Q: What does r2SCAN meta-GGA give for one extra Sc atom in 7% F fluorosilicate glass (SiOF) (charge state 0, averaged over the lowest-energy site in each cell) (remark: the glass is a bond-switching model)?
A: The Bader charge of Sc is 1.83 e and the total spin moment M_tot is 1 μB.

Q: What does r2SCAN meta-GGA give for Sc diffusion via vacancies in cubic HfN (Fm-3m) (substitutional on the Hf site, paired with V_Hf)?
A: The q_Bader(Sc) at the transition state is 1.60 e, the m_Sc at the TS is 0 μB, the saddle-point relaxation volume is 3.9 Å^3, the minimum Sc-N distance at the transition state is 2.15 angstrom and the minimum Sc-Hf distance at the transition state is 2.64 angstrom.

Q: What does r2SCAN meta-GGA give for Sc replacing Si in orthorhombic ZrSi2 (Cmcm) (lowest-energy inequivalent site)?
A: The Bader charge on Sc is 1.21 e, the atomic magnetic moment of scandium is 0 μB, the relaxation volume is 9.9 Å^3, the shortest Sc-Si interatomic distance is 2.77 angstrom and the shortest Sc-Zr interatomic distance is 2.80 angstrom.

Q: What does r2SCAN meta-GGA give for Sc replacing Ni in cubic NiAl (Pm-3m)?
A: The Bader charge on Sc is 1.27 e, the atomic magnetic moment of scandium is 0 μB, the relaxation volume is 14.2 Å^3, the shortest Sc-Al interatomic distance is 2.66 angstrom and the shortest Sc-Ni interatomic distance is 2.81 angstrom.

Task: estimate the r2SCAN meta-GGA result for Sc on Hf's site next to Si on Hf's site in monoclinic HfO2 (P21/c) (charge -1, atom: Sc with 7 O at 2.03 to 2.28 Å, part of the defect).
Answer: ground-state q_Bader(Sc) 2.11 e